Calculated properties

Ge2Sn3C3 [Pm, no. 6]; DFT-r2SCAN; D(E) averaged from about 0.4 eV below to about 0.4 eV above EF 0.060 states/eV per atom
La2Te5 [Cmcm, no. 63], neutral missing Te atom (VTe) (site 2 of 5), in the lanthanum-rich limit, using a cell of 28 atoms; optB88-vdW (remark: doubtful: it includes the strain energy of another functional's geometry); E_f 1.48 eV
Sn3Pb3Cd2S8 [Pmm2, no. 25]; DFT (LDA) (remark: doubtful: it includes the strain energy of another functional's geometry); E_f -0.55 eV per atom
Mg2Si [P-62m]; optB88-vdW; D(E) averaged from about 0.4 eV below to about 0.4 eV above EF 0.236 states/eV per atom